Simulation summary

When the gas-phase protolysis Si(CH3)3(N(CH3)2) + N2H4 → Si(CH3)3(NHNH2) + HN(CH3)2 is calculated with transition-state theory with Eckart tunneling on ωB97M-V//ωB97X-D3(BJ) (remark: this method missed its lab check on rates), the log₁₀ of the rate coefficient in cm³ molecule⁻¹ s⁻¹ at 100 °C in the high-pressure limit is -33.1, the log₁₀ of the rate coefficient in cm³ molecule⁻¹ s⁻¹ at 200 °C in the high-pressure limit is -29.3, the log₁₀ of the rate coefficient in cm³ molecule⁻¹ s⁻¹ at 300 °C in the high-pressure limit is -26.9 and the log₁₀ of the rate coefficient in cm³ molecule⁻¹ s⁻¹ at 400 °C in the high-pressure limit is -25.1.
When the homogeneous gas-phase silylation step CuCl + Si<sub>2</sub>Cl<sub>6</sub> → Cu(SiCl<sub>3</sub>) + SiCl<sub>4</sub> is calculated with transition-state theory with Eckart tunneling on PW6B95-D3(BJ)//ωB97X-D3(BJ) (remark: not checked against measurements; overstated, as the saddle lies below the reactants), the log₁₀ of the rate coefficient in cm³ molecule⁻¹ s⁻¹ at 100 °C in the high-pressure limit is -12.8, the log₁₀ of the rate coefficient in cm³ molecule⁻¹ s⁻¹ at 200 °C in the high-pressure limit is -13.1, the log₁₀ of the rate coefficient in cm³ molecule⁻¹ s⁻¹ at 300 °C in the high-pressure limit is -13.2 and the log₁₀ of the rate coefficient in cm³ molecule⁻¹ s⁻¹ at 400 °C in the high-pressure limit is -13.3.
When the gas-phase reaction CoCp2 + Si(OH)4 → Co(OSi(OH)3)Cp + CpH (second reactant: a molecular model of a silanol, in a model with no Si-H; surface modeled: silica) is calculated with transition-state theory with Eckart tunneling on r²SCAN-D4//ωB97X-D3(BJ) (remark: not checked against measurements; needs a change of spin, so may be far slower), the base-10 logarithm of the bimolecular rate constant in cm³/(molecule·s) at 100 °C for the quartet pathway in the high-pressure limit is -24.9, the base-10 logarithm of the bimolecular rate constant in cm³/(molecule·s) at 200 °C for the quartet pathway in the high-pressure limit is -22.6, the base-10 logarithm of the bimolecular rate constant in cm³/(molecule·s) at 300 °C for the quartet pathway in the high-pressure limit is -21.1 and the base-10 logarithm of the bimolecular rate constant in cm³/(molecule·s) at 400 °C for the quartet pathway in the high-pressure limit is -20.0.
We ran transition-state theory with Eckart tunneling on CCSD(T)//ωB97X-D3(BJ) on the homogeneous gas-phase protolytic reaction between SiH<sub>3</sub>CH<sub>3</sub> and HCl producing SiH<sub>3</sub>Cl and CH<sub>4</sub> (remark: the same calculation in ωB97M-V missed its lab check on rates) and found that its log₁₀ of the rate coefficient in cm³ molecule⁻¹ s⁻¹ at 100 °C in the high-pressure limit is -38.2, its log₁₀ of the rate coefficient in cm³ molecule⁻¹ s⁻¹ at 200 °C in the high-pressure limit is -32.8, its log₁₀ of the rate coefficient in cm³ molecule⁻¹ s⁻¹ at 300 °C in the high-pressure limit is -29.2 and its log₁₀ of the rate coefficient in cm³ molecule⁻¹ s⁻¹ at 400 °C in the high-pressure limit is -26.7.